Calculated properties

According to RPBE, O at the asymmetric 52.2° grain boundary (3 -4 0)/(2 -11 10) (Σ75) in CsCl-type NiAl (lowest arrangement found, 4.88 solute atoms per nm²) (remark: not checked against measurements; the solute changed the boundary's structure; counted from an added atom in the bulk, though it's lower there on a host's site; a lower structure may exist) has a segregation energy from an interstitial site in bulk NiAl (negative if bound) (mean per solute atom) of -2.75 eV.
At the rev-vdW-DF2 level, an interstitial F atom at the NiAl(110) / graphene bilayer coincidence heterointerface (1 solute per 1.04 nm², 9:20 surface-cell coincidence, twist 30°, graphene strain 0.8% and -1.2%) (remark: not checked against measurements; an idealized interface, with no sites tried inside the graphene) shows a segregation energy at the most stable site, relative to an interstitial site in bulk NiAl (negative = favourable) of -3.25 eV.